Computed values

hybrid DFT (HSE06) predicts that neutral palladium on the germanium site (Pd_Ge) (next to 4 Ni, 4 Pd and 1 Rh) in tetragonal RhPdNi2Ge2 (P4mm) (calculated in a cell of 24 atoms) has a N(E) within ~0.4 eV of E_F of 0.465 states/eV per atom.
DFT (PBEsol) predicts that the (110) surface of Mn2As (F-43m) (9.7 Å film) (remark: doubtful) has a N(E) within ~0.2 eV of E_F of 0.684 states/eV per atom, a near-E_F spin polarization of 53.89 % and a highest spin moment of any atom of 2.905 μ_B.
PET-OMat-S (machine-learned potential) gives Hf5Zr7Fe2Ni2 (C2) an isotropic shear modulus μ (Hill approximation) of 41.98 GPa, a Young's modulus E in the Hill approximation of 111.5 GPa, a highest zone-center phonon frequency of the computed cell of 199.7 cm⁻¹, a mixing energy relative to Hf6FeNi and Zr6FeNi in the I4/mmm structure of 10.14 meV per atom, a Poisson's ratio (Voigt–Reuss–Hill average) of 0.328 and an isotropic aggregate V_P of 4.154 km/s.
HISS predicts that tetragonal V2MoO6 (P42/mnm) (remark: doubtful: the run may have ended in a false, metastable or unconverged electronic or spin state) has a computed band-gap energy of 0.25 eV.
PET-OMat-S (machine-learned potential) predicts that a zinc-on-palladium substitution (Zn_Pd) (site 4 of 4) in tetragonal Nb2Pd9In (P4/mmm) (sublattice concentration 1/18) has an energy of substitution of 0.78 eV.
LAK gives Sn substituting for Al (site 2 of 2) in LiAgAl2Se4 (I-4) (1 in 8) a net μ_spin per cell of 1 μ_B and a highest spin moment of any atom of 0.172 μ_B.
DFT (r2SCAN) gives tetragonal LaMoO4 (I41/amd) a lattice parameter along the a axis of 7.540 angstrom, a cell parameter along the c axis of 6.850 angstrom, a mass per unit volume of 5.097 g cm⁻³, a mean nearest-neighbour (NN) spacing of 1.936 angstrom and an average bond length from La to its 8 closest atoms of 2.520 angstrom.
vdW-DF-cx predicts that a neutral selenium interstitial (Se_i) in orthorhombic W2TiMoSe8 (Pmm2) (24-atom cell, chemical potentials of the pure elements) (remark: doubtful: it includes the strain energy of another functional's geometry) has an energy of formation of 2.94 eV.
DFT (PBEsol) predicts that tetragonal MnNi3Sn8 (P422) has a formation energy of -0.15 eV atom⁻¹.
DFT (LDA) predicts that a neutral magnesium monovacancy (V_Mg) in tetragonal Mg2ZrPt9 (P4/mmm) (24-atom cell, chemical potentials of the pure elements) (remark: doubtful: it includes the strain energy of another functional's geometry) has an energy of formation of 3.94 eV.
DFT (PBEsol) predicts that neutral silver on the nickel site (Ag_Ni) in tetragonal Mg2NiAg (P4/mmm) (calculated in a cell of 32 atoms) has a N(E) within ~0.4 eV of E_F of 0.405 states/eV per atom.
SCAN predicts that orthorhombic LuScInF7 (Immm) (remark: doubtful: it includes the strain energy of another functional's geometry) has a mixing energy relative to Sc2InF7 and Lu2InF7 in the Cmmm structure of 1.332 meV per atom.